Simulation summary

Within CCSD(T)//ωB97X-D3(BJ), the reaction CClBr(g) + e⁻ → CBr(g) + Cl⁻(g) (remark: not checked against measurements) is found to have a thermochemical reaction threshold ΔE(0 K) of -0.19 eV. Within rev-vdW-DF2 on r2SCAN+rVV10 geometries, one N2 molecule in non-crystalline AlN (lowest-energy interstitial site of one cell, centre 2.19 Å from the nearest pristine host atom, shortest nonbonded contact N···N 2.27 Å) (remark: not checked against measurements; a learned potential made the glass; for the intact gas, which may also react with the glass; the gas is partly an ion, which semilocal DFT favours) is found to have a binding energy of the dissolved species in the host (free gas as zero, negative if bound) of 2.95 eV. Within ωB97M-V//ωB97X-D3(BJ), the gas-phase dissociation MeNO2⁻ → CH2NO2⁻ + H (parent molecule: nitromethane) (remark: not checked against measurements) is found to have a ΔE$_{diss}$(0 K) of 2.05 eV. the gas-phase reaction WF3(OH)3 → WF2(OH)3 + F was studied in a collision-limit estimate on ωB97M-V//PBE0-D3(BJ) (remark: not checked against measurements), where its maximum possible log10 k∞ at 200 °C, k∞ in s⁻¹ equals -31.3, its maximum possible log10 k∞ at 300 °C, k∞ in s⁻¹ equals -22.7 and its maximum possible log10 k∞ at 400 °C, k∞ in s⁻¹ equals -16.7. the Mo–Os pair (neutral atoms, isolated) (lowest-energy spin-unrestricted solution found) was studied in scalar-relativistic LDA (remark: unlike r2SCAN's), where its twice the total spin projection (2S_z) at 0.6 Å equals 2 and its twice the total spin projection (2S_z) at 1.2 Å equals 2. Within RPBE ΔSCF on r2SCAN+rVV10 geometries, an F atom (bonded to 3 Co of the surface; one of 2 alike) of reacted F2 (split into 2 × F (on Co)) on clean Co(0001) (surface coverage 1.19 nm⁻²) (remark: not checked against measurements; other products may be lower) is found to have a ΔBE(F 1s) relative to F-bonded F in F$_{2}$ gas, after adding the adsorbate-free surface work function Φ of -8.13 eV. CH$_{2}$NCH$_{2}$ on the mixed aluminum/cobalt-terminated CoAl (110) surface was studied in optB88-vdW//rev-vdW-DF2 (remark: the same calculation in rev-vdW-DF2 missed its lab check), where its reaction energy to form it from the gases CH$_{4}$, NH$_{3}$ and H$_{2}$ equals 1.79 eV. Within DFT (r2SCAN), GaN in No. 186 (B4 structure, biaxial tension with ε$_{xx}$ = ε$_{yy}$ and σ$_{zz}$ = 0, z ⊥ (0001)) is found to have a length of the most stretched Ga–N bond at 10% biaxial strain of 2.088 angstrom, a length of the most stretched Ga–N bond at 12% biaxial strain of 2.119 angstrom, a length of the most stretched Ga–N bond at 14% biaxial strain of 2.144 angstrom, a length of the most stretched Ga–N bond at 15% biaxial strain of 2.152 angstrom, a length of the most stretched Ga–N bond at 15.2% biaxial strain of 2.151 angstrom and a length of the most stretched Ga–N bond at 16% biaxial strain of 2.135 angstrom. The point defect $\mathrm{Hf_{Si}}$ in 4H-CSi (4H, Si k site, neutral defect, directionally averaged) was studied in PBEsol (partly with r2SCAN force constants) + T-matrix and Boltzmann transport (remark: the same calculation in r2SCAN missed its lab check; from a small supercell, whose images affect the defect strongly), where its lattice contribution to the thermal conductivity at 300 K with 1 × 10¹⁷ defects per cm³ equals 418 W/(m·K), its phononic thermal conductivity at 300 K with 1 × 10¹⁸ defects per cubic centimeter equals 381 W/(m·K), its lattice thermal conductivity at 300 K for a defect concentration of 1 × 10¹⁹ cm⁻³ equals 278 W/(m·K) and its κ$_{L}$ at 300 K with 1 × 10²⁰ defects/cm³ equals 127 W/(m·K). CF$_{2}$ on clean amorphous InGaZnO$_{4}$ (0.86 intact molecules per nm²) was studied in ωB97M-V//r2SCAN+rVV10 (remark: not checked against measurements; one small patch, and a learned potential made the glass; at best metastable, as a reacted form is lower in r2SCAN+rVV10; a bond of the surface opens), where its ΔE$_{ads}$ (negative means binding) equals -2.77 eV. gaseous RuH4 (name: ruthenium tetrahydride) was studied in ωB97X-D3(BJ), where its shortest center-to-ligand Ru-H distance equals 1.509 angstrom, its largest Ru–H separation between centre and ligand equals 1.548 angstrom, its min ∠H-Ru-H equals 64 degrees and its largest H–Ru–H bond angle equals 103 degrees. A metal with a share of the trapped electrons at an O vacancy (charge 0) in non-crystalline In–Ga–Zn oxide with [In]:[Ga]:[Zn] = 3:1:2 was studied in LAK ΔSCF on r2SCAN geometries (remark: not checked against measurements; a learned potential made the glass; some sites may ionize in a larger cell; some sites include a lasting rearrangement of the glass), where its mean In 3d binding energy of the 7 sites bound to 5 O minus that of all In atoms in the defect-free film equals -0.38 eV.